Simulation summary

F occupying the oxygen site in amorphous 10:1:1 In-Ga-Zn oxide, averaged over sites by HSE06 (remark: a learned potential made the glass; not checked against measurements) => reaction energy of filling the O vacancy (negative if favourable) (from ½F2, charge +2 when empty and +1 when filled, Fermi level at the conduction band minimum) -4.19 eV
substitutional F at the O site in amorphous InGaZnO₄, parent site O, CN = 4: Zn (1.91 Å), In (2.09, 2.18, 2.27 Å) by HISS (remark: a learned potential made the glass; not checked against measurements; one site in one model) => reaction energy of filling the O vacancy (negative if favourable) (from ½F2, charge 0 when empty and +1 when filled, Fermi level at the conduction band minimum) -3.95 eV, reaction energy of filling the O vacancy (negative if favourable) (from ½F2, charge +2 when empty and +1 when filled, Fermi level at the conduction band minimum) -5.93 eV
N on O's site in amorphous Ga-Zn oxide (Ga:Zn = 2:1), at an O site originally bonded to Ga at 1.94 Å, Zn at 1.97 Å, Zn at 1.98 Å, Ga at 2.13 Å by HISS (remark: a learned potential made the glass; not checked against measurements, and a related check on crystals missed; one site in one model) => reaction energy of filling the O vacancy (negative if favourable) (from ½N2, charge 0 when empty and -1 when filled, Fermi level at the conduction band minimum) -1.87 eV, reaction energy of filling the O vacancy (negative if favourable) (from ½N2, charge +2 when empty and -1 when filled, Fermi level at the conduction band minimum) -3.24 eV
Cl occupying the oxygen site in amorphous 4:2:3 In-Ga-Zn oxide, O site originally coordinated by three In atoms at 2.07, 2.10 and 2.17 Å by HSE06 (relaxed in HSE06) (remark: a learned potential made the glass; not checked against measurements; one site in one model) => reaction energy of filling the O vacancy (negative if favourable) (from ½Cl2, charge 0 when empty and +1 when filled, Fermi level at the conduction band minimum) -1.64 eV, reaction energy of filling the O vacancy (negative if favourable) (from ½Cl2, charge +2 when empty and +1 when filled, Fermi level at the conduction band minimum) -1.52 eV
N on O's site in amorphous In-Ga oxide (In:Ga = 1:1), at an O site originally bonded to Ga at 1.82 Å, Ga at 2.01 Å, In at 2.16 Å, In at 2.20 Å by DD-PBE0 (remark: a learned potential made the glass; not checked against measurements, and a related check on crystals missed; one site in one model; includes a lasting rearrangement of the glass) => reaction energy of filling the O vacancy (negative if favourable) (from ½N2, charge 0 when empty and -1 when filled, Fermi level at the conduction band minimum) 0.39 eV, reaction energy of filling the O vacancy (negative if favourable) (from ½N2, charge +2 when empty and -1 when filled, Fermi level at the conduction band minimum) 0.20 eV
substitutional F on the O site in amorphous In-Zn-O (In:Zn = 1:3), O site, d(O–Zn) = 1.92, 1.96, 1.99, 2.02 Å in the pristine structure by DD-PBE0 (remark: a learned potential made the glass; not checked against measurements; one site in one model; includes a lasting rearrangement of the glass) => reaction energy of filling the O vacancy (negative if favourable) (from ½F2, charge 0 when empty and +1 when filled, Fermi level at the conduction band minimum) -4.56 eV, reaction energy of filling the O vacancy (negative if favourable) (from ½F2, charge +2 when empty and +1 when filled, Fermi level at the conduction band minimum) -4.45 eV
Cl occupying the oxygen site in amorphous 1:2:1 In-Ga-Zn oxide, averaged over sites by HSE06 (remark: a learned potential made the glass; not checked against measurements; the sites that gave a value needn't be typical) => reaction energy of filling the O vacancy (negative if favourable) (from ½Cl2, charge 0 when empty and +1 when filled, Fermi level at the conduction band minimum) -1.88 eV, reaction energy of filling the O vacancy (negative if favourable) (from ½Cl2, charge +2 when empty and +1 when filled, Fermi level at the conduction band minimum) -2.37 eV
F occupying the oxygen site in amorphous 1:4:1 In-Ga-Zn oxide, on a threefold-coordinated O site with Ga (1.81, 1.91 Å) and In (2.12 Å) neighbors in the pristine host by HSE06 (relaxed in HSE06) (remark: a learned potential made the glass; not checked against measurements; one site in one model) => reaction energy of filling the O vacancy (negative if favourable) (from ½F2, charge 0 when empty and +1 when filled, Fermi level at the conduction band minimum) -4.79 eV, reaction energy of filling the O vacancy (negative if favourable) (from ½F2, charge +2 when empty and +1 when filled, Fermi level at the conduction band minimum) -4.12 eV
N occupying the oxygen site in amorphous 4:1:1 In-Ga-Zn oxide, fourfold-coordinated O site, originally 2.00 Å from Ga, 2.07 Å from Zn, 2.27 and 2.30 Å from two In by HISS (remark: a learned potential made the glass; not checked against measurements, and a related check on crystals missed; one site in one model) => reaction energy of filling the O vacancy (negative if favourable) (from ½N2, charge +2 when empty and -1 when filled, Fermi level at the conduction band minimum) 1.10 eV
substitutional N at the O site in amorphous In₂O₃, O site, d(O–In) = 2.09, 2.14, 2.21, 2.27 Å in the pristine structure by r2SCAN (remark: a learned potential made the glass; not checked against measurements, and a related check on crystals missed; one site in one model) => reaction energy of filling the O vacancy (negative if favourable) (from ½N2, charge 0 when empty and -1 when filled, Fermi level at the conduction band minimum) 1.27 eV, reaction energy of filling the O vacancy (negative if favourable) (from ½N2, charge +2 when empty and -1 when filled, Fermi level at the conduction band minimum) 2.13 eV
F on O's site in amorphous In-Ga oxide (In:Ga = 1:2), at an O site originally bonded to Ga at 1.88 Å, Ga at 1.91 Å, Ga at 1.95 Å by HSE06 (remark: a learned potential made the glass; not checked against measurements; one site in one model) => reaction energy of filling the O vacancy (negative if favourable) (from ½F2, charge 0 when empty and +1 when filled, Fermi level at the conduction band minimum) -4.64 eV, reaction energy of filling the O vacancy (negative if favourable) (from ½F2, charge +2 when empty and +1 when filled, Fermi level at the conduction band minimum) -4.77 eV
substitutional N on the O site in amorphous In-Ga-O (In:Ga = 1:5), on a threefold-coordinated O site with Ga (1.82, 1.85 Å) and In (2.13 Å) neighbors in the pristine host by DD-PBE0 (remark: a learned potential made the glass; not checked against measurements, and a related check on crystals missed; one site in one model) => reaction energy of filling the O vacancy (negative if favourable) (from ½N2, charge 0 when empty and -1 when filled, Fermi level at the conduction band minimum) -1.08 eV, reaction energy of filling the O vacancy (negative if favourable) (from ½N2, charge +2 when empty and -1 when filled, Fermi level at the conduction band minimum) -3.92 eV
F on O's site in amorphous Ga-Zn oxide (Ga:Zn = 1:2), at an O site originally bonded to Zn at 1.96 Å, Zn at 1.97 Å, Zn at 1.99 Å, Zn at 2.00 Å by DD-PBE0 (remark: a learned potential made the glass; not checked against measurements; one site in one model) => reaction energy of filling the O vacancy (negative if favourable) (from ½F2, charge 0 when empty and +1 when filled, Fermi level at the conduction band minimum) -3.70 eV, reaction energy of filling the O vacancy (negative if favourable) (from ½F2, charge +2 when empty and +1 when filled, Fermi level at the conduction band minimum) -5.52 eV
substitutional N on the O site in amorphous Ga-Zn-O (Ga:Zn = 5:1), site: O, original bond lengths: O–Ga 1.90 and 1.92 Å, O–Zn 2.01 and 2.12 Å by HISS (remark: a learned potential made the glass; not checked against measurements, and a related check on crystals missed; one site in one model) => reaction energy of filling the O vacancy (negative if favourable) (from ½N2, charge 0 when empty and -1 when filled, Fermi level at the conduction band minimum) -1.29 eV, reaction energy of filling the O vacancy (negative if favourable) (from ½N2, charge +2 when empty and -1 when filled, Fermi level at the conduction band minimum) -3.87 eV
F occupying the oxygen site in amorphous 2:1:2 In-Ga-Zn oxide, averaged over sites by DD-PBE0 (remark: a learned potential made the glass; not checked against measurements) => reaction energy of filling the O vacancy (negative if favourable) (from ½F2, charge +2 when empty and +1 when filled, Fermi level at the conduction band minimum) -4.78 eV
substitutional F on the O site in amorphous In-Zn-O (In:Zn = 1:2), on a fourfold-coordinated O site with Zn (1.92, 1.99, 2.06 Å) and In (2.28 Å) neighbors in the pristine host by HISS (remark: a learned potential made the glass; not checked against measurements; one site in one model; includes a lasting rearrangement of the glass) => reaction energy of filling the O vacancy (negative if favourable) (from ½F2, charge 0 when empty and +1 when filled, Fermi level at the conduction band minimum) -4.71 eV, reaction energy of filling the O vacancy (negative if favourable) (from ½F2, charge +2 when empty and +1 when filled, Fermi level at the conduction band minimum) -5.00 eV
N on O's site in amorphous Ga-Zn oxide (Ga:Zn = 1:5), mean over 4 sites with 4 Zn around the replaced O by HSE06 (remark: a learned potential made the glass; not checked against measurements, and a related check on crystals missed) => reaction energy of filling the O vacancy (negative if favourable) (from ½N2, charge 0 when empty and -1 when filled, Fermi level at the conduction band minimum) 0.18 eV, reaction energy of filling the O vacancy (negative if favourable) (from ½N2, charge +2 when empty and -1 when filled, Fermi level at the conduction band minimum) -0.82 eV
N on O's site in amorphous In-Ga-Zn oxide (In:Ga:Zn = 5:1:6), at an O site originally bonded to Zn at 1.97 Å, In at 2.05 Å, In at 2.12 Å, Zn at 2.33 Å by r2SCAN (remark: a learned potential made the glass; not checked against measurements, and a related check on crystals missed; one site in one model) => reaction energy of filling the O vacancy (negative if favourable) (from ½N2, charge 0 when empty and -1 when filled, Fermi level at the conduction band minimum) 1.12 eV, reaction energy of filling the O vacancy (negative if favourable) (from ½N2, charge +2 when empty and -1 when filled, Fermi level at the conduction band minimum) 1.63 eV
substitutional F on the O site in amorphous In-Ga-O (In:Ga = 3:1), site: O, original bond lengths: O–Ga 1.84 and 1.98 Å, O–In 2.24 and 2.43 Å by HSE06 (relaxed in HSE06) (remark: a learned potential made the glass; not checked against measurements; one site in one model) => reaction energy of filling the O vacancy (negative if favourable) (from ½F2, charge +2 when empty and +1 when filled, Fermi level at the conduction band minimum) -3.74 eV
substitutional Cl on the O site in amorphous In-Zn-O (In:Zn = 1:5), on a fourfold-coordinated O site with Zn (1.96, 1.98, 2.00 Å) and In (2.23 Å) neighbors in the pristine host by r2SCAN (remark: a learned potential made the glass; not checked against measurements; one site in one model) => reaction energy of filling the O vacancy (negative if favourable) (from ½Cl2, charge 0 when empty and +1 when filled, Fermi level at the conduction band minimum) -2.62 eV, reaction energy of filling the O vacancy (negative if favourable) (from ½Cl2, charge +2 when empty and +1 when filled, Fermi level at the conduction band minimum) -2.34 eV
N on O's site in amorphous In-Zn oxide (In:Zn = 2:1), at an O site originally bonded to In at 2.05 Å, In at 2.11 Å, In at 2.13 Å by HSE06 (relaxed in HSE06) (remark: a learned potential made the glass; not checked against measurements, and a related check on crystals missed; one site in one model) => reaction energy of filling the O vacancy (negative if favourable) (from ½N2, charge 0 when empty and -1 when filled, Fermi level at the conduction band minimum) 0.93 eV, reaction energy of filling the O vacancy (negative if favourable) (from ½N2, charge +2 when empty and -1 when filled, Fermi level at the conduction band minimum) 1.15 eV
N occupying the oxygen site in amorphous 1:3:2 In-Ga-Zn oxide, on a threefold-coordinated O site with Ga (1.84, 1.85 Å) and Zn (1.99 Å) neighbors in the pristine host by r2SCAN (remark: a learned potential made the glass; not checked against measurements, and a related check on crystals missed; one site in one model) => reaction energy of filling the O vacancy (negative if favourable) (from ½N2, charge 0 when empty and -1 when filled, Fermi level at the conduction band minimum) -0.02 eV, reaction energy of filling the O vacancy (negative if favourable) (from ½N2, charge +2 when empty and -1 when filled, Fermi level at the conduction band minimum) -0.32 eV
N occupying the oxygen site in amorphous 2:1:1 In-Ga-Zn oxide, O site originally coordinated by three In atoms at 2.02, 2.06 and 2.12 Å by HSE06 (relaxed in HSE06) (remark: a learned potential made the glass; not checked against measurements, and a related check on crystals missed; one site in one model) => reaction energy of filling the O vacancy (negative if favourable) (from ½N2, charge 0 when empty and -1 when filled, Fermi level at the conduction band minimum) 1.65 eV, reaction energy of filling the O vacancy (negative if favourable) (from ½N2, charge +2 when empty and -1 when filled, Fermi level at the conduction band minimum) 1.07 eV
F on O's site in amorphous In-Ga-Zn oxide (In:Ga:Zn = 3:2:1), at an O site originally bonded to Ga at 1.88 Å, Ga at 1.89 Å, In at 2.25 Å, In at 2.29 Å by HSE06 (relaxed in HSE06) (remark: a learned potential made the glass; not checked against measurements; one site in one model) => reaction energy of filling the O vacancy (negative if favourable) (from ½F2, charge 0 when empty and +1 when filled, Fermi level at the conduction band minimum) -4.19 eV, reaction energy of filling the O vacancy (negative if favourable) (from ½F2, charge +2 when empty and +1 when filled, Fermi level at the conduction band minimum) -4.66 eV
F on O's site in amorphous In-Ga-Zn oxide (In:Ga:Zn = 2:3:1), at an O site originally bonded to Ga at 1.94 Å, Ga at 2.06 Å, In at 2.23 Å, In at 2.37 Å by HSE06 (relaxed in HSE06) (remark: a learned potential made the glass; not checked against measurements; one site in one model) => reaction energy of filling the O vacancy (negative if favourable) (from ½F2, charge 0 when empty and +1 when filled, Fermi level at the conduction band minimum) -4.72 eV, reaction energy of filling the O vacancy (negative if favourable) (from ½F2, charge +2 when empty and +1 when filled, Fermi level at the conduction band minimum) -4.77 eV